Calculations on TbBiBr6 [#5] with r2SCAN+rVV10 shifted to the HSE06 gap yield a n∞ of 2.07, an electronic contribution to the dielectric constant of 4.30, a real part of the complex refractive index at 589 nm of 2.16, a long-wavelength birefringence of 0.052, a birefringence at a wavelength of 589 nm of 0.062 and an Abbe value of 16.
Calculations on CsRbAu2O2 [Amm2] with r2SCAN+rVV10 shifted to the HSE06 gap yield a n∞ of 1.97, an electronic contribution to the dielectric constant of 3.89, a real part of the complex refractive index at 589 nm of 2.11, a long-wavelength birefringence of 0.412, a birefringence at a wavelength of 589 nm of 0.639 and an absorption threshold for vertical transitions at α = 1 μm⁻¹ of 2.52 eV.
With r2SCAN+U shifted to the HSE06 gap, we obtain for TaMoO4 [Cmmm] a n∞ of 2.37, an electronic contribution to the dielectric constant of 5.61, a real part of the complex refractive index at 589 nm of 2.54, a long-wavelength birefringence of 0.322, a birefringence at a wavelength of 589 nm of 0.449 and an absorption threshold for vertical transitions at α = 1 μm⁻¹ of 2.37 eV.
With r2SCAN+rVV10 shifted to the HSE06 gap, we obtain for Hg3ZrSe2Cl6 [P-3m1] a n∞ of 2.13, an electronic contribution to the dielectric constant of 4.55, a real part of the complex refractive index at 589 nm of 2.23, a long-wavelength birefringence of 0.081, a birefringence at a wavelength of 589 nm of 0.095 and an Abbe value of 16.
Calculations on Np(PO4)F [#14] with r2SCAN shifted to the HSE06 gap yield a n∞ of 1.76, an electronic contribution to the dielectric constant of 3.10, a real part of the complex refractive index at 589 nm of 1.79, a long-wavelength birefringence of 0.064, a birefringence at a wavelength of 589 nm of 0.069 and an Abbe value of 37.
With r2SCAN shifted to the HSE06 gap, we obtain for CsH5P2O6 [C2/c] a n∞ of 1.53, an electronic contribution to the dielectric constant of 2.33, a real part of the complex refractive index at 589 nm of 1.54, a long-wavelength birefringence of 0.035, a birefringence at a wavelength of 589 nm of 0.036 and an Abbe value of 73.
With r2SCAN shifted to the HSE06 gap, we obtain for CaPb(BO3)2 [#148] a n∞ of 1.87, an electronic contribution to the dielectric constant of 3.50, a real part of the complex refractive index at 589 nm of 1.92, a long-wavelength birefringence of 0.133, a birefringence at a wavelength of 589 nm of 0.154 and an Abbe value of 24.
Calculations on BePuF5 [C2/c] with r2SCAN shifted to the HSE06 gap yield a n∞ of 1.42, an electronic contribution to the dielectric constant of 2.02, a real part of the complex refractive index at 589 nm of 1.43, a long-wavelength birefringence of 0.053, a birefringence at a wavelength of 589 nm of 0.062 and an Abbe value of 55.
With r2SCAN+rVV10 shifted to the HSE06 gap, we obtain for chlorothiazide (C7H6O4N3S2Cl) [#1] a n∞ of 1.81, an electronic contribution to the dielectric constant of 3.28, a real part of the complex refractive index at 589 nm of 1.86, a long-wavelength birefringence of 0.407, a birefringence at a wavelength of 589 nm of 0.472 and an Abbe value of 21.
Calculations on RbNa2TlI4 [#10] with r2SCAN shifted to the HSE06 gap with spin–orbit coupling yield a n∞ of 1.97, an electronic contribution to the dielectric constant of 3.89, a real part of the complex refractive index at 589 nm of 2.06, a long-wavelength birefringence of 0.054, a birefringence at a wavelength of 589 nm of 0.069 and an Abbe value of 14.
Calculations on GeSbP [#6] with r2SCAN+rVV10 shifted to the HSE06 gap yield a n∞ of 3.93, an electronic contribution to the dielectric constant of 15.4, a real part of the complex refractive index at 589 nm of 4.41, a long-wavelength birefringence of 0.755, a birefringence at a wavelength of 589 nm of 0.188 and an absorption threshold for vertical transitions at α = 1 μm⁻¹ of 0.67 eV.
Calculations on Tl2TiCl4F2 [C2/m] with r2SCAN+rVV10 shifted to the HSE06 gap yield a n∞ of 2.08, an electronic contribution to the dielectric constant of 4.34, a real part of the complex refractive index at 589 nm of 2.19, a long-wavelength birefringence of 0.218, a birefringence at a wavelength of 589 nm of 0.308 and an Abbe value of 11.
With r2SCAN shifted to the HSE06 gap, we obtain for Rb2Mg(SeO4)2·6H2O [#14] a n∞ of 1.53, an electronic contribution to the dielectric constant of 2.35, a real part of the complex refractive index at 589 nm of 1.54, a long-wavelength birefringence of 0.010, a birefringence at a wavelength of 589 nm of 0.010 and an Abbe value of 64. Experiment gives it a size of the birefringence of 0.0124 (monoclinic Tutton's salt, single crystal, at 589 nm).
With r2SCAN shifted to the HSE06 gap, we obtain for YZn3As3 [#194] a n∞ of 3.48, an electronic contribution to the dielectric constant of 12.1, a real part of the complex refractive index at 589 nm of 4.45, a long-wavelength birefringence of 0.039, a birefringence at a wavelength of 589 nm of 0.492 and an absorption threshold for vertical transitions at α = 1 μm⁻¹ of 1.76 eV.
Calculations on BiZnF5 [#15] with r2SCAN shifted to the HSE06 gap yield a n∞ of 1.61, an electronic contribution to the dielectric constant of 2.60, a real part of the complex refractive index at 589 nm of 1.64, a long-wavelength birefringence of 0.025, a birefringence at a wavelength of 589 nm of 0.024 and an Abbe value of 37.
With r2SCAN shifted to the HSE06 gap, we obtain for RaEuHfZrO6 [#216] a n∞ of 2.01, an electronic contribution to the dielectric constant of 4.06, a real part of the complex refractive index at 589 nm of 2.06, an Abbe value of 21, an absorption threshold for vertical transitions at α = 1 μm⁻¹ of 2.84 eV and a theoretical absorption edge offset above Eg of 0.03 eV.
With r2SCAN+rVV10 shifted to the HSE06 gap, we obtain for ditellurium iodide (Te2I) [#62] a n∞ of 3.88, an electronic contribution to the dielectric constant of 15.1, a real part of the complex refractive index at 589 nm of 5.23, a long-wavelength birefringence of 1.367, a birefringence at a wavelength of 589 nm of 2.847 and an absorption threshold for vertical transitions at α = 1 μm⁻¹ of 1.13 eV.
Calculations on Na4Pd3O8 [R-3m] with r2SCAN shifted to the HSE06 gap yield a n∞ of 2.30, an electronic contribution to the dielectric constant of 5.30, a real part of the complex refractive index at 589 nm of 2.46, a long-wavelength birefringence of 0.269, a birefringence at a wavelength of 589 nm of 0.320 and an absorption threshold for vertical transitions at α = 1 μm⁻¹ of 2.69 eV.
With r2SCAN+U shifted to the HSE06 gap, we obtain for Rb2GeVF6 [#225] a n∞ of 1.63, an electronic contribution to the dielectric constant of 2.65, a real part of the complex refractive index at 589 nm of 1.65, an Abbe value of 32, an absorption threshold for vertical transitions at α = 1 μm⁻¹ of 3.62 eV and a theoretical absorption edge offset above Eg of 0.08 eV.
With r2SCAN shifted to the HSE06 gap, we obtain for ordered Hf0.25Zr0.75O2 [#2] a n∞ of 2.10, an electronic contribution to the dielectric constant of 4.42, a real part of the complex refractive index at 589 nm of 2.14, a long-wavelength birefringence of 0.078, a birefringence at a wavelength of 589 nm of 0.084 and an Abbe value of 41.
With r2SCAN shifted to the HSE06 gap, we obtain for CrThS3 [#62] a n∞ of 2.80, an electronic contribution to the dielectric constant of 7.82, a real part of the complex refractive index at 589 nm of 3.18, a long-wavelength birefringence of 0.182, a birefringence at a wavelength of 589 nm of 0.477 and an absorption threshold for vertical transitions at α = 1 μm⁻¹ of 2.28 eV.
With r2SCAN shifted to the HSE06 gap, we obtain for CrVO4-type InPO4 [Cmcm] a n∞ of 1.71, an electronic contribution to the dielectric constant of 2.91, a real part of the complex refractive index at 589 nm of 1.72, a long-wavelength birefringence of 0.047, a birefringence at a wavelength of 589 nm of 0.048 and an Abbe value of 63. In the lab, it shows a refractive index of 1.618 (orthorhombic, middle principal value).
With r2SCAN shifted to the HSE06 gap with spin–orbit coupling, we obtain for PtHI [Ama2] a n∞ of 2.86, an electronic contribution to the dielectric constant of 8.19, a real part of the complex refractive index at 589 nm of 3.61, a long-wavelength birefringence of 1.135, a birefringence at a wavelength of 589 nm of 2.188 and an absorption threshold for vertical transitions at α = 1 μm⁻¹ of 2.08 eV.
With r2SCAN shifted to the HSE06 gap, we obtain for RbInHfF6 [#163] a n∞ of 1.66, an electronic contribution to the dielectric constant of 2.77, a real part of the complex refractive index at 589 nm of 1.72, a long-wavelength birefringence of 0.146, a birefringence at a wavelength of 589 nm of 0.243 and an Abbe value of 12.
Calculations on InSnCl3 [#161] with r2SCAN+rVV10 shifted to the HSE06 gap yield a n∞ of 2.16, an electronic contribution to the dielectric constant of 4.68, a real part of the complex refractive index at 589 nm of 2.28, a long-wavelength birefringence of 0.073, a birefringence at a wavelength of 589 nm of 0.109 and an Abbe value of 13.
Calculations on C10H8N2O2 [#7] with r2SCAN+rVV10 shifted to the HSE06 gap yield a n∞ of 1.85, an electronic contribution to the dielectric constant of 3.41, a real part of the complex refractive index at 589 nm of 1.91, a long-wavelength birefringence of 0.516, a birefringence at a wavelength of 589 nm of 0.599 and an Abbe value of 17.
With r2SCAN shifted to the HSE06 gap with spin–orbit coupling, we obtain for LaBiS3 [P21/m] a n∞ of 3.17, an electronic contribution to the dielectric constant of 10.0, a real part of the complex refractive index at 589 nm of 3.84, a long-wavelength birefringence of 0.070, a birefringence at a wavelength of 589 nm of 0.135 and an absorption threshold for vertical transitions at α = 1 μm⁻¹ of 1.69 eV.
With r2SCAN shifted to the HSE06 gap, we obtain for AuIr(SO4)2 [C2/m] a n∞ of 1.82, an electronic contribution to the dielectric constant of 3.33, a real part of the complex refractive index at 589 nm of 1.86, a long-wavelength birefringence of 0.040, a birefringence at a wavelength of 589 nm of 0.050 and an Abbe value of 28.
Calculations on FeVSe2 [P21/c] with r2SCAN+rVV10 shifted to the HSE06 gap yield a n∞ of 3.56, an electronic contribution to the dielectric constant of 12.6, a real part of the complex refractive index at 589 nm of 3.79, a long-wavelength birefringence of 1.061, a birefringence at a wavelength of 589 nm of 0.879 and an absorption threshold for vertical transitions at α = 1 μm⁻¹ of 1.00 eV.
Calculations on NaTlCaO3 [#11] with r2SCAN shifted to the HSE06 gap yield a n∞ of 2.07, an electronic contribution to the dielectric constant of 4.27, a real part of the complex refractive index at 589 nm of 2.18, a long-wavelength birefringence of 0.080, a birefringence at a wavelength of 589 nm of 0.092 and an absorption threshold for vertical transitions at α = 1 μm⁻¹ of 2.69 eV.
Calculations on LaBi3S6 [#11] with r2SCAN shifted to the HSE06 gap with spin–orbit coupling yield a n∞ of 3.24, an electronic contribution to the dielectric constant of 10.5, a real part of the complex refractive index at 589 nm of 3.98, a long-wavelength birefringence of 0.085, a birefringence at a wavelength of 589 nm of 0.227 and an absorption threshold for vertical transitions at α = 1 μm⁻¹ of 1.53 eV.
Calculations on K3At2Cl [P-3m1] with r2SCAN+rVV10 shifted to the HSE06 gap yield a n∞ of 1.76, an electronic contribution to the dielectric constant of 3.10, a real part of the complex refractive index at 589 nm of 1.81, a long-wavelength birefringence of 0.007, a birefringence at a wavelength of 589 nm of 0.007 and an Abbe value of 23.